DFT results

HSE06 run on LiTaF6 (01-12) surface [#148], F termination above 2 F, from the bulk band edges finished: electron affinity = 3.45 eV
HSE06 run on Cu2Ga2Se3S (11-1) surface [#5], CuGaSeS termination above GaSe2, from the bulk band edges finished: electron affinity = 4.21 eV
r²SCAN run on SrSc2S4 (101) surface [#62], S termination above ScS, from the bulk band edges finished: electron affinity = 4.34 eV
HSE06 run on C22H34Co2N2O20 (100) surface [#2], O (out of CO) termination above half a plane of H, CO, O, half a plane of H, H, C (out of CO) and C, from the bulk band edges finished: electron affinity = 3.20 eV